Simulation summary

Task: estimate the DD-PBE0 on HSE06 geometries result for the Sr_Zr–Ta_Zr complex in baddeleyite (zirconium oxide) (charge 0, spin 1/2, about C1 symmetry, nucleus: Zr with 7 O at 2.04 to 2.24 Å, 3.13 Å from the atom with the most spin) (remark: this charge is never the stable one; the isotropic part is numerically unsure by about 3 MHz; the isotropic part lacks core polarization).
Answer: isotropic ⁹¹Zr hyperfine coupling a 4.17 MHz

Task: estimate the DD-PBE0 on HSE06 geometries result for the La_Zr–Sr_Hf complex in ordered Hf0.5Zr0.5O2 [Pc] (polar orthorhombic phase, Hf and Zr in alternate (001) planes, charge 0, spin 1/2, about C1 symmetry, nucleus: Zr with 7 O at 2.11 to 2.19 Å, 2.14 Å from the atom with the most spin) (remark: the defect's images may have set the spin's place; the isotropic part is numerically unsure by about 3 MHz; the isotropic part lacks core polarization).
Answer: isotropic ⁹¹Zr hyperfine coupling a 8.40 MHz